First-principles data

Calculations on monoclinic manganese niobium oxide (Mn4Nb2O9) (Cc) with r2SCAN+U yield a ΔEf of -2.51 eV atom⁻¹.

With DFT (r2SCAN), we obtain for monoclinic sodium titanium sulfide (Na2TiS3) (C2/m) a CBM effective mass of 2.70 m_e.

Calculations on trigonal lanthanum copper phosphide (LaCu2P2) (P-3m1) with DFT (r2SCAN) yield a mean net atomic charge of La from Bader analysis of 1.59 e, a mean net atomic charge of Cu from Bader analysis of 0.26 e and a mean net atomic charge of P from Bader analysis of -1.06 e.

Calculations on La2Pt4Al3Ge (P-4m2) with DFT (r2SCAN) yield a La 5d partial density of states at the Fermi level per eV per La atom of 0.75, a La 4f partial density of states at the Fermi level per eV per La atom of 0.080, a Pt 5d partial density of states at the Fermi level per eV per Pt atom of 0.27, an Al 3p partial density of states at the Fermi level per eV per Al atom of 0.52, a Ge 4s partial density of states at the Fermi level per eV per Ge atom of 0.020 and a Ge 4p partial density of states at the Fermi level per eV per Ge atom of 0.25.